ordered NiGe$_{0.5}$Si$_{0.5}$ (P2$_1$/m) by GGA-PBEsol -> mean distance from the Ni site to its 10 nearest neighbours 2.507 Å